When rhombohedral Sc₄PdZn₂In in No. 166 is calculated with r2SCAN meta-GGA, the unscreened plasma energy of the conduction electrons is 3.79 eV, the lowest plasmon energy ħω_pl is 12.82 eV, the solar absorptance α_s (opaque) is 47 %, the fraction of daylight transmitted by a 10-nm-thick film is 34 %, the spectral width of the hyperbolic regime is 0.00 eV and the mean imaginary part of the interband dielectric function from 800 to 2500 nm is 21.